{"compound": "Ta-Pd compound TaPd", "space_group": "P4/mmm", "system": "(110) facet, 7.9 Å film", "method": "HISS", "vacuum work function [eV]": 4.2}
{"compound": "UCuSb2", "space_group": "P4/nmm", "system": "(100) surface, 4.3 Å film", "method": "optB86b-vdW+SOC", "remark": "doubtful", "vacuum work function [eV]": 4.6}
{"compound": "PtCu2Al2", "space_group": "P3m1", "system": "(11-20) surface, 8.1 Å film", "method": "HSE06", "vacuum work function [eV]": 4.7}
{"compound": "BaRu2O6 (barium ruthenium oxide)", "space_group": "Pbam", "system": "(100) facet, 12.0 Å film", "method": "HSE06", "vacuum work function [eV]": 5.0}
{"compound": "TiMn2Sb (titanium manganese antimonide)", "space_group": "Fm-3m", "system": "(110) facet, 8.5 Å film", "method": "PBEsol", "remark": "doubtful", "vacuum work function [eV]": 4.3}
{"compound": "calcium triphosphide", "system": "(110) film, about 11 Å thick, with Sb for the outermost P", "method": "PBEsol", "vacuum work function [eV]": 4.3}
{"compound": "HfMoAs (hafnium molybdenum arsenide)", "space_group": "P-62m", "system": "(10-10) facet, 12.2 Å film", "method": "r2SCAN", "vacuum work function [eV]": 4.0}
{"compound": "HfPdSi (hafnium palladium silicide)", "space_group": "P-62m", "system": "(10-10) facet, 18.9 Å film", "method": "OFR2", "vacuum work function [eV]": 4.2}
{"compound": "HfAsP", "space_group": "P4/nmm", "system": "(100) facet, 14.3 Å film", "method": "TASK", "vacuum work function [eV]": 4.1}
{"compound": "Mn-Co-Al compound MnCo3Al4", "space_group": "P4/mmm", "system": "(110) facet, 10.0 Å film", "method": "PBEsol", "vacuum work function [eV]": 4.9}
{"compound": "Fe2Zr3Si4", "system": "(010) film, about 8 Å thick (on the ordered crystal's own axes)", "method": "HSE06", "remark": "doubtful", "vacuum work function [eV]": 4.3}
{"compound": "WRh2Cu", "space_group": "I4/mmm", "system": "(100) surface, 9.6 Å film", "method": "MS1", "vacuum work function [eV]": 4.8}
{"compound": "Sn3GeS4Se4", "system": "N substituting for S (site 3 of 4) in a sheet, 1 in 12", "method": "PBEsol", "vacuum work function [eV]": 6.0}
{"compound": "NbVB", "space_group": "I4/mmm", "system": "(100) surface, 8.2 Å film", "method": "r2SCAN+D3(BJ)", "vacuum work function [eV]": 4.0}
{"compound": "MgHf2C (magnesium hafnium carbide)", "space_group": "R-3m", "system": "(11-20) facet, 4.9 Å film", "method": "PBEsol", "vacuum work function [eV]": 3.4}
{"compound": "Au-Sn compound AuSn", "space_group": "Pnma", "system": "(010) facet, 10.7 Å film", "method": "TASK", "vacuum work function [eV]": 4.1}
{"compound": "Cr-Ru compound CrRu3", "space_group": "P-6m2", "system": "(11-20) facet, 4.0 Å film", "method": "PBEsol", "vacuum work function [eV]": 4.5}
{"compound": "Mg-Pd-In compound Mg2Pd4In3", "space_group": "P-3m1", "system": "(11-20) facet, 9.1 Å film", "method": "r2SCAN+SOC", "vacuum work function [eV]": 4.3}
{"compound": "Ta2Pt4Ni3", "system": "(001) film, about 8 Å thick (on the ordered crystal's own axes), with Cu for the outermost Ni", "method": "r2SCAN", "vacuum work function [eV]": 4.9}
{"compound": "TaNbC2 (tantalum niobium carbide)", "space_group": "I4_1/amd", "system": "(001) facet, 8.9 Å film", "method": "vdW-DF", "vacuum work function [eV]": 3.5}
{"compound": "Sr4RhAg2", "system": "(110) film, about 13 Å thick (on the ordered crystal's own axes)", "method": "BEEF-vdW", "vacuum work function [eV]": 2.8}
{"compound": "Fe-Co-Ni compound FeCo2Ni", "space_group": "R3m", "system": "(11-20) facet, 7.4 Å film", "method": "HSE06", "remark": "doubtful: the run may have ended in a false, metastable or unconverged electronic or spin state", "vacuum work function [eV]": 4.2}
{"compound": "Zn3Al", "space_group": "P4/mmm", "system": "(110) surface, 9.8 Å film", "method": "r2SCAN+D3(BJ)", "remark": "doubtful", "vacuum work function [eV]": 4.6}
{"compound": "Ca-Pd-Ni-Al compound CaPdNiAl5", "space_group": "Imm2", "system": "(010) facet, 10.9 Å film", "method": "PBEsol", "vacuum work function [eV]": 4.1}
{"compound": "Au3InSb2 (gold indium antimonide)", "space_group": "I4/mmm", "system": "(100) facet, 7.9 Å film", "method": "PBEsol", "vacuum work function [eV]": 4.7}
{"compound": "NbPt3", "system": "(100) film, about 9 Å thick, with Au for the outermost Pt", "method": "r2SCAN", "vacuum work function [eV]": 5.1}
{"compound": "Ba-Y-Ag compound BaY2Ag3", "system": "(110) film, about 8 Å thick (on the ordered crystal's own axes)", "method": "r2SCAN", "vacuum work function [eV]": 2.8}
{"compound": "K3WS4 (potassium tungsten sulfide)", "space_group": "I-43m", "system": "(001) facet, 15.2 Å film", "method": "PBEsol", "vacuum work function [eV]": 3.2}
{"compound": "SrCu2AsSb", "space_group": "P4/nmm", "system": "(100) facet, 4.4 Å film", "method": "HSE06", "vacuum work function [eV]": 4.1}
{"compound": "YCo2AlC", "space_group": "Cmcm", "system": "(100) surface, 5.7 Å film", "method": "LDA", "vacuum work function [eV]": 4.4}
{"compound": "Ta-Pd compound TaPd3", "system": "(10-10) film, about 14 Å thick ({10-10} on the underlying hexagonal axes)", "method": "r2SCAN", "vacuum work function [eV]": 4.8}
{"compound": "BiMnSe3 (bismuth manganese selenide)", "space_group": "P2_1/m", "system": "(010) facet, 3.6 Å film", "method": "PBEsol", "vacuum work function [eV]": 4.7}